Calculated properties

β-ZrF4(100) with one added ZrF4 unit, added Zr atom (originally bonded to 6 F) carrying 1 tfac (the surface has 1 F fewer; tfac = trifluoroacetylacetonate), 1.54 nm² supercell by r²SCAN+rVV10 => atoms-in-molecules (AIM) Bader charge of Zr 2.84 e, total net charge on the ligands (Bader) -0.57 e, outward atomic displacement of Zr 0.12 Å, shortest Zr–surface bond length 2.11 Å, N_b(Zr–surface), remaining 4
β-ZrF4(-111), top Zr atom (originally bonded to 6 F) carrying 3 C2H5 (the surface has 3 F fewer), 1.80 nm² cell by r²SCAN+rVV10 => atoms-in-molecules (AIM) Bader charge of Zr 2.29 e, total net charge on the ligands (Bader) -1.41 e, outward atomic displacement of Zr 1.55 Å, shortest Zr–surface bond length 2.24 Å, N_b(Zr–surface), remaining 3